First-principles data

| Compound | Symmetry | Method | Result |
|---|---|---|---|
| Ag4In5Ga2 | P-1 | DFT-r2SCAN | mean Bader charge (Ag) -0.29 e; mean Bader charge (In) 0.18 e; mean Bader charge (Ga) 0.12 e |
| Hf2Ni2Pt | No. 127 | DFT-r2SCAN | mean Bader charge (Hf) 1.70 e; mean Bader charge (Ni) -1.02 e; mean Bader charge (Pt) -1.36 e |
| NbAuZnGa | No. 47 | DFT-r2SCAN | mean Bader charge (Nb) 1.02 e; mean Bader charge (Au) -1.06 e; mean Bader charge (Zn) 0.13 e; mean Bader charge (Ga) -0.09 e |
| Ba2RhP | No. 160 | r²SCAN+rVV10 | mean Bader charge (Ba) 0.85 e; mean Bader charge (Rh) -0.70 e; mean Bader charge (P) -1.00 e |